DFT results

Q: What does HSE06 on r2SCAN geometries give for an In atom (bonded to 5 O; 3.71 Å from the defect) at interstitial H (charge -1; as H on metal; nearest metals Zn at 1.6 Å, Zn at 1.7 Å, Ga at 2.5 Å, Ga at 2.8 Å and In at 3.5 Å) in non-crystalline InGaZnO4 (remark: such values missed their lab check, which had only other elements; a learned potential made the glass; usually not the lowest form at this charge; includes a lasting rearrangement of the glass)?
A: The quadrupole coupling constant C_Q of ¹¹⁵In is 197 MHz.